First-principles data

Formula; Case; Method; Remark; Defect-induced C 1s BE shift in the initial-state approximation (one atom, 0.0 Å from the defect center) [eV]; Defect-induced initial-state Si 2p binding-energy shift averaged over 3 atoms 2.0 Å from the defect center [eV]; Defect-induced C 1s BE shift in the initial-state approximation (one atom, 2.2 Å from the defect center) [eV]; Initial-state ΔBE(O 1s) due to the defect (single atom, lower ΔBE of 2 site types 3.4 Å from defect center) [eV]; Initial-state O 1s core-level shift (CLS) in binding energy due to the defect for a single atom at 3.4 Å from its centre (higher in value of 2 inequivalent sites there) [eV]; Initial-state ΔBE(O 1s) due to the defect (single atom, lower ΔBE of 2 site types 3.5 Å from defect center) [eV]
SiO2 on the polar planes of SiC (4H polytype, model 2); "C dangling bond (backed by three Si, a C adatom over a second-layer C) (charge 0; spin moment 1 μB; 0.4 Å into the amorphous SiO2 from the interface at the Si face (0001) of 4H-SiC; nearest its centre are C at 0.0 Å, Si at 2.0 Å and Si at 2.0 Å) in a stack"; PBEsol on HSE06 geometries; "atoms' shifts narrowly missed their lab check; one small model of the interface"; 0.34; 0.04; 0.43; -0.10; -0.02; -0.10